First-principles data

Heusler NbCo2Al in Fm-3m
functional: PBEsol+DMFT
long-time d-shell moment in the paramagnet (maximum over sites): 0.541 μ_B
largest instantaneous d-shell magnetic moment: 1.706 μ_B

MgMnSn in P4/nmm, As at the Sn position (As_{Sn}), site fraction 1/8
functional: PBEsol+DMFT
long-time d-shell moment in the paramagnet (maximum over sites): 3.459 μ_B
largest instantaneous d-shell magnetic moment: 3.608 μ_B